Calculated properties

Compound	Symmetry	Case	Functional	Static permittivity
cubic ZrCaF6	Fm-3m, No. 225	biaxially strained by +1.6% in the (001) plane	PBEsol	6.0